First-principles data

Calculations on a Si atom (in SiH; bonded to H, and to 4 W of the surface) of the adsorbed product of the step SiH3* → SiH2* + H* (earlier: SiH4 dissociates at its bond to H) on uncovered (110) face of tungsten (coverage 0.88 per nm²) with PBEsol ΔSCF on r2SCAN+rVV10 geometries (remark: its lab check passed, but had no case like this; the product may have lower forms) yield a binding energy of the Si 2p3/2 photoemission line (zero at the Fermi level, calibrated using one measured line) of 99.40 eV.
With PBEsol ΔSCF on r2SCAN+rVV10 geometries, we obtain for a Si atom (in C4H13N2Si; bonded to H and 2 N, and to N of the surface) of the adsorbed product of the step N-SiH2(NHtBu)* + NH2 → N-SiH(NH2)(NHtBu)* + H (earlier: SiH2(NHtBu)2 binds at N-H and loses NHtBu as tBuNH2) on NH₂- and NH-covered beta-phase Si₃N₄(0001) (6.0 and 6.0 per nm², respectively) (coverage 0.67 per nm²) (remark: its lab check passed, but had no case like this; the product may have lower forms) a BE(Si 2p3/2) relative to E_vac of the surface prior to adsorption (single-line experimental calibration) of 105.02 eV and a ΔBE(Si 2p3/2) vs. the substrate peak of 0.47 eV.
With HSE06 ΔSCF on r2SCAN+rVV10 geometries, we obtain for a surface Si atom (bonded to H, Si and Ge, and to Cl of the adsorbate; 0.1 Å below the adsorbate-free surface's top heavy atom) beside reacted GaCl3 (inserted into a surface Ge-Si bond) on (2×1)-reconstructed Si₀.₅Ge₀.₅(100) with each dimer atom capped by a single H (coverage 0.82 per nm²) (remark: its lab check passed, but had no case like this; one random arrangement of the alloy; other products may be lower) a BE(Si 2p3/2) relative to E_vac of the surface prior to adsorption (single-line experimental calibration) of 105.28 eV and a ΔBE(Si 2p3/2) vs. the substrate peak of 1.27 eV.
Calculations on a surface Si atom (bonded to 4 Ni and Si, and to O of the adsorbate; 0.1 Å above the adsorbate-free surface's top heavy atom) beside intact adsorbed HCHO on bare (010) surface of NiSi (space group Pnma, b < a and b < c) (coverage 0.89 per nm²) with PBEsol ΔSCF on r2SCAN+rVV10 geometries (remark: its lab check passed, but had no case like this; the thin slab distorts; the surface is metastable, as it has a lower form) yield a binding energy of the Si 2p3/2 photoemission line (zero at the Fermi level, calibrated using one measured line) of 99.91 eV and a ΔBE(Si 2p3/2) vs. the substrate peak of 0.14 eV.
With r2SCAN ΔSCF on r2SCAN+rVV10 geometries, we obtain for a Si atom (in SiH3; bonded to 3 H, and to O of the surface) of the adsorbed product of the step O-H* + SiH3(NiPr2) → O-SiH3* + HNiPr2 on hydroxylated bixbyite Y2O3(111), with 3.1 bridging OH per nm² (coverage 0.52 per nm²) (remark: its lab check passed, but had no case like this; the product may have lower forms) a BE(Si 2p3/2) relative to E_vac of the surface prior to adsorption (single-line experimental calibration) of 105.59 eV.
Calculations on a surface Si atom (bonded to O and 3 N, and to O of the adsorbate; 1.9 Å below the adsorbate-free surface's top heavy atom) beside intact adsorbed acetone on amorphous Si₂N₂O surface with NH₂, OH and NH densities of 1.7, 3.4 and 3.4 nm⁻², respectively (coverage 0.85 per nm²) with HSE06 ΔSCF on r2SCAN+rVV10 geometries (remark: its lab check passed, but had no case like this; one small patch, and a learned potential made the glass; the surface is metastable, as it has a lower form) yield a BE(Si 2p3/2) relative to E_vac of the surface prior to adsorption (single-line experimental calibration) of 107.41 eV and a ΔBE(Si 2p3/2) vs. the substrate peak of 0.70 eV.
With r2SCAN ΔSCF on r2SCAN+rVV10 geometries, we obtain for a surface Si atom (bonded to O and 2 C, and to C of the adsorbate; 1.3 Å below the adsorbate-free surface's top heavy atom) beside reacted NiCp2 (turned into C11H13Ni (with CH3 from the slab, on Si)) on α-cristobalite SiO₂(101) slab terminated by 2.4 Me3SiO and 2.4 OH groups per nm² of surface (coverage 0.61 per nm²) (remark: its lab check passed, but had no case like this; one of several forms of this termination; other products may be lower) a BE(Si 2p3/2) relative to E_vac of the surface prior to adsorption (single-line experimental calibration) of 105.36 eV, a ΔBE(Si 2p3/2) vs. the substrate peak of -2.48 eV, an initial-state term of ΔEB(Si 2p3/2) relative to the substrate line of -1.93 eV and a ΔBE_final(Si 2p3/2) vs. substrate peak of -0.55 eV.
With HSE06 ΔSCF on r2SCAN+rVV10 geometries, we obtain for a Si atom (in C3H9Si; bonded to 3 C, and to O of the surface) of reacted SiMe3Cl (split into C3H9Si (on Cu and O) and Cl (on Cu)) on bare Cu2O(111) (coverage 0.81 per nm²) (remark: its lab check passed, but had no case like this; another termination may be more stable; the surface is metastable, as it has a lower form; includes a rearrangement of the slab; other products may be lower) a BE(Si 2p3/2) relative to E_vac of the surface prior to adsorption (single-line experimental calibration) of 106.34 eV.
Calculations on a surface Si atom (bonded to 3 Si, and to Co of the adsorbate; level with the adsorbate-free surface's top heavy atom) beside the adsorbed product of the step Si-H* + CoCp(CO)2 → Si-Co(CO)2* + CpH on H-terminated Si(100)-(2×1) (one H per dimer atom) (coverage 0.85 per nm²) with PBEsol ΔSCF on r2SCAN+rVV10 geometries (remark: its lab check passed, but had no case like this; the product may have lower forms) yield a BE(Si 2p3/2) relative to E_vac of the surface prior to adsorption (single-line experimental calibration) of 104.23 eV and a ΔBE(Si 2p3/2) vs. the substrate peak of 0.24 eV.
With HSE06 ΔSCF on r2SCAN+rVV10 geometries, we obtain for a Si atom (bonded to 3 H and N; one of 3 alike) of intact adsorbed trisilylamine on amorphous HfO₂ with a surface fluorine density of 6.7 nm⁻² (coverage 0.84 per nm²) (remark: its lab check passed, but had no case like this; one small patch, and a learned potential made the glass; the surface is metastable, as it has a lower form) a BE(Si 2p3/2) relative to E_vac of the surface prior to adsorption (single-line experimental calibration) of 107.48 eV.
With HSE06 ΔSCF on r2SCAN+rVV10 geometries, we obtain for a Si atom (bonded to 2 Cl and Si, and to 2 O of the surface) of intact adsorbed Si2Cl6 on OH-terminated m-ZrO₂(1̄11) (4.5 bridging OH nm⁻²) (coverage 0.75 per nm²) (remark: its lab check passed, but had no case like this; partly dissociated, with a bond stretched by over 18%; a bond of the surface opens) a BE(Si 2p3/2) relative to E_vac of the surface prior to adsorption (single-line experimental calibration) of 107.12 eV.
Calculations on a Si atom (bonded to 3 H and Si) of intact adsorbed Si2H6 on adsorbate-free cubic-phase TaN(100) with structural distortion (coverage 0.65 per nm²) with r2SCAN ΔSCF on r2SCAN+rVV10 geometries (remark: its lab check passed, but had no case like this; the thin slab distorts; the surface is metastable, as it has a lower form; the slab is probably too thin, so it may be 0.4 eV off; at best metastable, as a reacted form is lower) yield a binding energy of the Si 2p3/2 photoemission line (zero at the Fermi level, calibrated using one measured line) of 100.70 eV.